## N adatom on free-standing monolayer GaS
rev-vdW-DF2 results
remark: the same atoms are lower as another defect; not checked against measurements
binding energy of the free neutral atom to the sheet (positive if bound): 1.78 eV